Computed values

crystal, space group, system, method, "defect's formation energy in mid-gap, under the growth that favours it [eV]"
Na2MgSbI, No. 129, H_{i} defect, "the study of a defect (r2SCAN, against HSE06's band edges)", 1.66